HfCu<sub>2</sub> (P6/mmm) by HSEsol -> calculated electronic band gap 0.00 eV